Computed values

formula; symmetry; case; functional; remark; formation energy [eV atom⁻¹]
FeNiSeTe; P-6m2; 4 + 4 superlattice; RPBE; doubtful: it includes the strain energy of another functional's geometry; 0.0